Simulation summary

crystal	space group	functional	largest spin moment within a sphere without 4f moments [μB]	mean spin splitting in the top 1 eV of filled states [eV]	mean spin splitting in the bottom 1 eV of empty states [eV]	best other order less best altermagnet [meV per magnetic atom]
HoVO3	No. 14	r2SCAN+U	1.48	0.016	0.020	2.9